Simulation summary

## triclinic Mg<sub>2</sub>ZnCd<sub>3</sub>Se<sub>6</sub> [P1, no. 1]
HSE results
remark: doubtful: it includes the strain energy of another functional's geometry
mixing enthalpy with respect to Cmc21 MgZn<sub>2</sub>Se<sub>3</sub> and Cmc21 MgCd<sub>2</sub>Se<sub>3</sub>: 3.362 meV/atom